| Compound | Space group | Theory | mh at 4° to [001] [m_e] |
|---|---|---|---|
| CuSnH2F8 | P-1 | r2SCAN+rVV10 | 17 |